Formula	Symmetry	Case	Theory	Remark	Result
monoclinic hafnium oxide	P2₁/c	Nb–Si defect pair (Nb_Hf–Si_Hf), charge +1, atom: O with 1 Si at 1.70 Å and 3 Hf at 2.38 to 2.79 Å, 1.7 Å from the defect	r²SCAN ΔSCF	such values missed their lab check	O 1s core-level shift relative to the same site in the perfect crystal 0.58 eV; O 1s core-level shift with respect to the site-averaged pristine bulk value 0.82 eV; initial-state term of ΔEB(O 1s) (defective minus perfect crystal, same site) 0.45 eV; final-state contribution to the O 1s core-level shift relative to the same site in the perfect crystal 0.13 eV
hexagonal gallium nitride	-	Sn–H defect pair (Sn_Ga–Hᵢ), charge +1, spin 1/2, about Cs symmetry, nucleus: N with 3 Ga at 1.95 to 1.97 Å and 1 Sn at 2.08 Å, 2.08 Å from the atom with the most spin	DFT-HSE06	this charge is never the stable one	principal component of A(¹⁴N) with the smallest absolute value 29.3 MHz; intermediate-magnitude principal value of the ¹⁴N hyperfine tensor 29.5 MHz; largest-magnitude principal value of the ¹⁴N hyperfine tensor 48.6 MHz; core-polarization contribution to the ¹⁴N isotropic hyperfine coupling constant -5.96 MHz
a-GaZnO (Ga:Zn = 5:1)	-	O atom (neighbours Ga at 1.82 Å (which has 4 O), Ga at 1.84 Å (4 O), Zn at 1.99 Å (4 O)), defect-free, quenched sample 5	LAK ΔSCF on r²SCAN geometries	not checked against measurements; a learned potential made the glass	O 1s core-level binding energy shift relative to the O average in the defect-free film 0.03 eV
gaseous SbCl3(NMe3)⁻	-	doublet, anion of: trichloro(trimethylamine)antimony	ωB97X-D3(BJ)	-	largest ∠Cl–Sb–N 176 °
ordered PbZr₀.₅Ti₀.₅O₃	R3m	O-site Cl, on the 9b site with 1 Ti + 1 Zr neighbours at a mean 2.05 Å, with the pure elements as reservoirs	DFT-HSE06	not checked against measurements	defect formation energy of the +1 charge state for EF at the valence band edge 0.05 eV
a-InGaO (In:Ga = 1:2)	-	In atom (bonded to 7 O; to 6 O without the defect; 2.62 Å from the defect) at interstitial H (charge -1; as a hydroxyl; nearest metals Ga at 2.4 Å, In at 2.6 Å, Ga at 2.7 Å, Ga at 2.8 Å and Ga at 3.1 Å)	DFT-r2SCAN	such values missed their lab check, which had only other elements; a learned potential made the glass; metals trap two of the electrons, and in HSE06 such forms are almost never as stable as charge +1; includes a lasting rearrangement of the glass	C_Q(¹¹⁵In) -119 MHz; ηQ 0.65
w-aluminum nitride	-	C–Hf defect pair (C_N–Hf_Al), in its lowest form at each charge	DFT-HSE06	not checked against measurements	lowest eigenvalue of the elastic dipole tensor in charge state +1, with the Fermi level at the VBM (positive for lattice expansion) 12.8 eV; intermediate principal value of the force dipole tensor (elastic dipole, positive for dilation of the crystal) in the +1 charge state, EF at the valence band top 15.3 eV; largest principal value of the elastic dipole tensor in charge state +1 with the Fermi level at the VBM (positive for lattice expansion) 15.3 eV
SnS-type monolayer of SiGeS₂ (Si and S above, Ge and S below)	-	lowest form kept from a search in a 2×2 cell, on the polar form's lattice, space group P1	r²SCAN+rVV10	not checked against measurements; the gap closes away from the polar form, so it's sensitive to the k-mesh; only roughly relaxed, and may have returned to the polar or another known form	E_tot w.r.t. the polar form -56.00 meV per 4-atom cell
InGaZnO₄ with an amorphous structure	-	Ga atom (with a share of the trapped electrons; neighbours O at 1.85, 1.85 and 2.03 Å; nearest metal Ga at 2.49 Å; 1.55 Å from the defect) at an O vacancy holding one H (charge -1; as H on metal; the missing O was bonded to 2 Ga and 1 Zn; nearest metals Ga at 1.5 Å, Ga at 1.5 Å, Zn at 2.0 Å, Zn at 3.8 Å and In at 3.8 Å)	HSE06 on r²SCAN geometries	such values missed their lab check; a learned potential made the glass; metals trap two of the electrons, and in HSE06 such forms are almost never as stable as charge +1; the sign means little, as η is near 1	⁷¹Ga quadrupole coupling C_Q (eQV_zz/h) 32.8 MHz; ηQ 0.96
bulk GaSb (F-43m) in which Se substitutes for 6.25% of the Sb (N_Se = 1.1×10²¹ cm⁻³)	-	periodic array of neutral dopants, at the undoped r2SCAN+rVV10 lattice, no spin-orbit coupling	HSE06 on r²SCAN geometries	not checked against measurements	number of delocalised electrons contributed per dopant 1; calculated undoped host band gap 0.838 eV
MgO	Fm-3m	Cr on Mg's site, neutral, 4 unpaired electrons	DFT-PBEsol	sensitive to a small gap between the defect's levels	stretching force constant between chromium and each of its 4 nearest oxygen atoms 3.6 eV/Å²; bond-stretching force constant k between Cr and its 5th through 6th closest O atoms 1.7 eV/Å²
rutile SnO2	P42/mnm	N on O's site next to Sb on Sn's site, charge +1, spin 1/2, about Cs symmetry, nucleus: Sn with 5 O at 2.04 to 2.13 Å and 1 N at 2.14 Å, 2.14 Å from the atom with the most spin	DD-PBE0 on HSE06 geometries	-	integrated spin magnetization in the atom's Voronoi volume -0.006 electrons
ordered Hf₀.₅Zr₀.₅O₂	Pc	vacancy–vacancy defect pair (v_O–v_Zr), on the O site with 1 Hf + 2 Zr neighbours at a mean 2.11 Å, net spin 1 μB at charge -1 and 0 μB at charge -2	HISS	one charge is never the lowest (negative U); such values missed their lab check	vertical emission energy for radiative electron capture at charge state -1 2.93 eV; Franck-Condon photoionization energy for electron release from charge -2 6.07 eV
amorphous-phase Zn₂SiO₄	-	reaction Zn-O + HCl → Zn-Cl + H-O of one molecule with one Zn-O bond, at one 1.92 Å bond picked for a low transition state and for a low product, with the attacked Zn bonded to 4 O, and the leaving O to 1 Si and 2 Zn at angles of 94° and 153° to the bond	PBE0-D3(BJ) on r²SCAN+rVV10 geometries	a learned potential made the glass; the molecule splits at another bond first; the attacked bond doesn't fully break	calculated product-state energy gap of the cell at the Gamma point 4.89 eV
a-InGaO (In:Ga = 1:5)	-	Ga atom (bonded to 4 O at 1.83 to 1.97 Å), defect-free, quenched sample 7	HSE06 on r²SCAN geometries	such values missed their lab check; a learned potential made the glass; the sign means little, as η is near 1	⁷¹Ga quadrupole coupling C_Q (eQV_zz/h) 13.5 MHz
amorphous-phase Al₂SiO₅	-	reaction Si-O + HCl → Si-Cl + H-O of one molecule with one Si-O bond, at one 1.57 Å bond picked for a low transition state, with the attacked Si bonded to 4 O, and the leaving O to 1 Si and 1 Al at an angle of 134° to the bond	rev-vdW-DF2 on r²SCAN+rVV10 geometries	not checked against measurements; a learned potential made the glass; other bonds change too; the search is unsure in glasses with a metal; includes a lasting rearrangement of the glass	reactant complex energy with respect to the isolated molecule and the empty glass 0.48 eV
monoclinic zirconia	-	Mg–Ta defect pair (Mg_Zr–Ta_Zr), charge -1	DFT-r2SCAN	-	q_Bader(O) for one atom 1.1 Å from the defect center -1.27 e; q_Bader(O) for one atom 1.5 Å from the defect center -1.30 e; q_Bader(O) for one atom 2.5 Å from the defect center -1.26 e; q_Bader(O) for one atom 2.6 Å from the defect center -1.38 e; q_Bader(O) for one atom 2.8 Å from the defect center -1.35 e; q_Bader(O) for one atom 2.9 Å from the defect center -1.38 e
Ti2AlN	P63/mmc	Mg migration by the vacancy mechanism, on Al's site, paired with a vacancy of Al	PBEsol on r²SCAN geometries	not checked against measurements	solute–vacancy binding enthalpy at 0 K (positive when the pair is bound) -0.04 eV
Ni₃Si (trinickel silicide)	Pm3̄m	Ni-site Pd, rich limits set by the pure elements or spontaneous vacancies, ignoring other compounds	optB86b-vdW on r²SCAN geometries	not checked against measurements	defect formation energy of dissolved Pd, Ni-rich chemical potentials, bulk Pd reference 0.42 eV; defect formation energy of dissolved Pd, Si-rich chemical potentials, bulk Pd reference -0.18 eV
aqueous-phase Si–Br bond breaking induced by the HF₂⁻ ion in Si(SiH₃)₃–Br (model cluster for halogen-etched silicon)	-	6 further explicit waters, etchant at 1 mol/L, associative path	r²SCAN-D4/SMD//B3LYP-D4	this method missed its lab check	Gibbs energy of activation at 25 °C taken as the largest increase from the reactants or any preceding minimum 27.8 kJ/mol; log10 k (Eyring, per bond, k in s⁻¹, 25 °C, 1 M etchant) 7.9
gaseous CuO(hfac)	-	hfac: hexafluoroacetylacetonate	PW6B95-D3(BJ)//ωB97X-D3(BJ)	the singlet is spin-contaminated, so the true gap may be twice this	singlet–triplet splitting E(S) − E(T) 25.8 kJ/mol
a-GaZnO (Ga:Zn = 2:1)	-	O atom (bonded to 2 Ga and 1 Zn at 1.80 to 2.13 Å), defect-free, quenched sample 7	DFT-r2SCAN	such values missed their lab check; a learned potential made the glass	electric quadrupole coupling constant C_Q of the O-17 nucleus 5.19 MHz; ηQ 0.47
RhSi	Pnma	C trapped at a vacancy of Rh, C next to 4 Si and 1 Rh, host Si displaced off the lattice sites, including the vacancy's formation, C taken from CH4 with release of H2, removed Rh referred to the pure element	r²SCAN+rVV10 on rescaled r²SCAN geometries	not checked against measurements	energy of solution ΔE_sol (ZPE not included) 5.71 eV; ΔE_sol (with r2SCAN ZPE correction) 5.16 eV
near-interface Ga dangling bond (three N neighbours) with an extra S, SiO₂ on polar-face GaN	-	0.7 Å into the GaN from interface 1, the Ga face, (0001), of GaN against SiO2	TASK	one site in one model; a metastable level in HSE06; a lower structure may be missing; the passivant doesn't stay bonded at the defect; the defect moves or rebonds away from this site; its rebonding leaves an atom further out short of a bond; its depth differs with its charge; the same calculation in HSE06 missed its lab check	Et − Ev (+5/+4), GaN 1.57 eV